## amorphous In-Ga-Zn oxide (In:Ga:Zn = 3:2:1), O atom (bonded to 3 In; 2.99 Å from the defect) at an O vacancy (charge +2; the missing O was bonded to 4 In; nearest metals In at 2.3 Å, In at 2.5 Å, In at 2.6 Å, In at 2.9 Å and In at 3.2 Å)
r²SCAN results
remark: not checked against measurements; a learned potential made the glass; without the cell's charged background, about 0.2 eV higher per unit of positive charge; with the core hole its sign may differ
initial-state O 1s binding energy relative to the average for oxygen in the defect-free film: -0.19 eV
initial-state ΔBE(O 1s) vs. the same atom without the defect: 0.21 eV

## amorphous oxide of Ga and Zn in the atomic ratio 5:1, O atom (bonded to 3 Ga; 2.91 Å from the defect) at an O vacancy (charge +2; the missing O was bonded to 3 Ga; nearest metals Ga at 2.2 Å, Ga at 2.3 Å, Ga at 2.4 Å, Ga at 2.9 Å and Ga at 3.3 Å)
r²SCAN results
remark: not checked against measurements; a learned potential made the glass; without the cell's charged background, about 0.2 eV higher per unit of positive charge; with the core hole its sign may differ
initial-state O 1s binding energy relative to the average for oxygen in the defect-free film: 0.93 eV
initial-state ΔBE(O 1s) vs. the same atom without the defect: 0.42 eV

## amorphous oxide of In and Ga in the atomic ratio 3:1, O atom (bonded to 3 In; 2.91 Å from the defect) at interstitial H (charge +1; as a hydroxyl; nearest metals In at 2.5 Å, In at 2.7 Å, In at 2.9 Å, In at 3.2 Å and In at 3.3 Å)
r²SCAN results
remark: not checked against measurements; a learned potential made the glass; without the cell's charged background, about 0.2 eV higher per unit of positive charge; with the core hole its sign may differ
initial-state O 1s binding energy relative to the average for oxygen in the defect-free film: -0.36 eV
initial-state ΔBE(O 1s) vs. the same atom without the defect: -0.04 eV

## amorphous In-Ga-Zn oxide (In:Ga:Zn = 1:4:1), O atom (bonded to 3 Ga; 3.25 Å from the defect) at an O vacancy with one H 2.0 Å away (charge -1; as H on metal; the missing O was bonded to 1 In and 2 Ga; the metals nearest to the vacant site are Ga at 1.5 Å, In at 1.6 Å, Ga at 2.3 Å, Ga at 3.3 Å and Zn at 3.6 Å)
r²SCAN results
remark: not checked against measurements; a learned potential made the glass; metals trap two of the electrons, and in HSE06 such forms are almost never as stable as charge +1; without the cell's charged background, about 0.2 eV higher per unit of positive charge; with the core hole its sign may differ
initial-state O 1s binding energy relative to the average for oxygen in the defect-free film: -0.28 eV
initial-state ΔBE(O 1s) vs. the same atom without the defect: 0.03 eV

## amorphous oxide of In and Ga in the atomic ratio 1:2, O atom (bonded to 2 In and 1 Ga; 2.57 Å from the defect) at interstitial H (charge +1; as a hydroxyl; nearest metals Ga at 2.3 Å, Ga at 2.7 Å, In at 2.7 Å, Ga at 2.8 Å and Ga at 2.9 Å)
r²SCAN results
remark: not checked against measurements; a learned potential made the glass; includes a lasting rearrangement of the glass; without the cell's charged background, about 0.2 eV higher per unit of positive charge; with the core hole its sign may differ
initial-state O 1s binding energy relative to the average for oxygen in the defect-free film: 0.26 eV
initial-state ΔBE(O 1s) vs. the same atom without the defect: 0.03 eV

## amorphous phase of In-Ga-Zn-O with 2:1:3 cation stoichiometry, O atom (bonded to 1 In, 1 Ga and 2 Zn; 3.20 Å from the defect) at an O vacancy (charge 0; the missing O was bonded to 2 In, 1 Ga and 1 Zn; nearest metals In at 2.3 Å, In at 2.4 Å, Zn at 2.5 Å, Ga at 3.0 Å and Zn at 3.2 Å)
r²SCAN results
remark: not checked against measurements; a learned potential made the glass; with the core hole its sign may differ
initial-state O 1s binding energy relative to the average for oxygen in the defect-free film: 0.34 eV
initial-state ΔBE(O 1s) vs. the same atom without the defect: 0.17 eV

## amorphous oxide of In and Ga in the atomic ratio 1:1, O atom (bonded to 1 In and 2 Ga; 2.52 Å from the defect) at an O vacancy (charge +2; the missing O was bonded to 1 In and 2 Ga; nearest metals Ga at 2.2 Å, Ga at 2.3 Å, In at 2.5 Å, Ga at 2.8 Å and Ga at 3.6 Å)
r²SCAN results
remark: not checked against measurements; a learned potential made the glass; without the cell's charged background, about 0.2 eV higher per unit of positive charge; with the core hole its sign may differ
initial-state O 1s binding energy relative to the average for oxygen in the defect-free film: 0.62 eV
initial-state ΔBE(O 1s) vs. the same atom without the defect: 0.43 eV

## amorphous oxide of Ga and Zn in the atomic ratio 1:2, O atom (bonded to 1 Ga and 2 Zn; to 2 Ga and 1 Zn without the defect; 3.71 Å from the defect) at interstitial H (charge -1; as a hydroxyl; nearest metals Zn at 2.3 Å, Zn at 2.4 Å, Zn at 2.4 Å, Zn at 2.7 Å and Ga at 2.9 Å)
r²SCAN results
remark: not checked against measurements; a learned potential made the glass; it may ionize in a larger cell; metals trap two of the electrons, and in HSE06 such forms are almost never as stable as charge +1; includes a lasting rearrangement of the glass; without the cell's charged background, about 0.2 eV higher per unit of positive charge; with the core hole its sign may differ
initial-state O 1s binding energy relative to the average for oxygen in the defect-free film: -0.57 eV
initial-state ΔBE(O 1s) vs. the same atom without the defect: -0.82 eV

## amorphous oxide of In and Zn in the atomic ratio 2:1, O atom (bonded to 3 In and 2 Zn; to 2 In and 2 Zn without the defect; 3.51 Å from the defect) at an O vacancy (charge +2; the missing O was bonded to 3 In and 1 Zn; nearest metals In at 2.3 Å, Zn at 2.4 Å, In at 2.7 Å, In at 2.8 Å and In at 3.0 Å)
r²SCAN results
remark: not checked against measurements; a learned potential made the glass; includes a lasting rearrangement of the glass; without the cell's charged background, about 0.2 eV higher per unit of positive charge; with the core hole its sign may differ
initial-state O 1s binding energy relative to the average for oxygen in the defect-free film: -0.20 eV
initial-state ΔBE(O 1s) vs. the same atom without the defect: 0.48 eV

## amorphous In2O3 (a-In2O3), O atom (bonded to 4 In; 2.73 Å from the defect) at an O vacancy holding one H (charge -1; as H on metal; the missing O was bonded to 3 In; nearest metals In at 1.7 Å, In at 1.9 Å, In at 2.2 Å, In at 3.3 Å and In at 3.7 Å)
r²SCAN results
remark: not checked against measurements; a learned potential made the glass; the structure isn't a minimum in HSE06; it may ionize in a larger cell; metals trap two of the electrons, and in HSE06 such forms are almost never as stable as charge +1; without the cell's charged background, about 0.2 eV higher per unit of positive charge; with the core hole its sign may differ
initial-state O 1s binding energy relative to the average for oxygen in the defect-free film: -0.05 eV
initial-state ΔBE(O 1s) vs. the same atom without the defect: 0.03 eV

## amorphous oxide of Ga and Zn in the atomic ratio 2:1, O atom (bonded to 2 Ga and 1 Zn; 2.86 Å from the defect) at an O vacancy (charge +2; the missing O was bonded to 2 Ga and 1 Zn; nearest metals Zn at 2.2 Å, Ga at 2.9 Å, Ga at 3.4 Å, Ga at 3.4 Å and Zn at 3.4 Å)
r²SCAN results
remark: not checked against measurements; a learned potential made the glass; includes a lasting rearrangement of the glass; without the cell's charged background, about 0.2 eV higher per unit of positive charge; with the core hole its sign may differ
initial-state O 1s binding energy relative to the average for oxygen in the defect-free film: -0.18 eV
initial-state ΔBE(O 1s) vs. the same atom without the defect: -0.46 eV

## amorphous InGaZnO4 (a-InGaZnO4), O atom (bonded to 2 In and 2 Zn; 2.99 Å from the defect) at an O vacancy with one H 4.1 Å away (charge -1; as H on metal; the missing O was bonded to 2 Ga and 1 Zn; the metals nearest to the vacant site are In at 2.0 Å, In at 2.1 Å, In at 2.4 Å, Ga at 2.8 Å and Ga at 3.5 Å)
r²SCAN results
remark: not checked against measurements; a learned potential made the glass; it may ionize in a larger cell; metals trap two of the electrons, and in HSE06 such forms are almost never as stable as charge +1; without the cell's charged background, about 0.2 eV higher per unit of positive charge; with the core hole its sign may differ
initial-state O 1s binding energy relative to the average for oxygen in the defect-free film: 0.08 eV
initial-state ΔBE(O 1s) vs. the same atom without the defect: -0.03 eV